Formula & Space group & Case & Method & Remark & Substitutional energy [eV] \\
\hline
elemental ruthenium (Ru) & No. 225 & point defect Ni$_{Ru}$, substituted fraction x = 1/27 & DFT (PBEsol) & - & 0.15 \\
Tl$_5$Te$_3$ & No. 140 & point defect P$_{Te}$ (10-fold site), substituted fraction x = 1/12 & DFT (PBEsol) & - & 1.73 \\
CaTi2O4 & Cmcm & Pb substituting for Ti, 1 in 12 & DFT (PBEsol) & - & 5.73 \\
RaIn$_2$P$_2$ & No. 194 & point defect Cd$_{In}$, substituted fraction x = 1/12 & DFT (r2SCAN) & doubtful & 0.74 \\
Mn$_2$Co$_4$AlGe & No. 166 & point defect Cu$_{Mn}$, substituted fraction x = 1/8 & SevenNet-0 (machine-learned potential) & - & 0.86 \\
BaZrO3 & I4/mcm & V substituting for Zr, 1 in 8 & DFT (PBEsol) & - & 3.50 \\
ordered Cd$_{0.5}$Zn$_{0.5}$O & No. 3 & point defect Y$_{Zn}$ (site 2 of 2), substituted fraction x = 1/6 & DFT (PBEsol) & - & -4.31 \\
TiMo$_4$ & No. 166 & point defect Ta$_{Ti}$, substituted fraction x = 1/7 & r²SCAN+SOC & doubtful: it includes the strain energy of another functional's geometry & 0.09 \\
stannite Cu$_2$HgSiTe$_4$ & No. 121 & point defect Cl$_{Te}$, substituted fraction x = 1/16 & WC & doubtful: it includes the strain energy of another functional's geometry & 0.16 \\
TiPt$_4$Ni$_3$Si$_8$ & No. 6 & point defect Au$_{Pt}$ (site 2 of 4), substituted fraction x = 1/8 & PET-OMat-S (machine-learned potential) & - & 1.49 \\
ZnIr$_2$Se$_4$ & No. 141 & point defect P$_{Se}$, substituted fraction x = 1/16 & OFR2 & - & 0.41 \\
MgSc$_2$InN & No. 123 & point defect O$_{N}$, substituted fraction x = 1/8 & DFT (PBEsol) & - & -2.32 \\
4H-zinc monosulfide & - & point defect Co$_{Zn}$ (site 2 of 2), substituted fraction x = 1/16 & SevenNet-0 (machine-learned potential) & - & 1.63 \\
Sc$_2$GeSe$_4$ & No. 141 & point defect Al$_{Ge}$, substituted fraction x = 1/4 & TM & doubtful: it includes the strain energy of another functional's geometry & -1.06 \\
SrPdF$_4$ & No. 140 & point defect Pb$_{Sr}$, substituted fraction x = 1/4 & PET-OMat-S (machine-learned potential) & - & 4.64 \\
Ti$_3$Ta$_2$NbRu$_6$ & No. 99 & point defect Mo$_{Ta}$ (site 2 of 2), substituted fraction x = 1/4 & hybrid DFT (HSE06) & doubtful: it includes the strain energy of another functional's geometry & 1.59 \\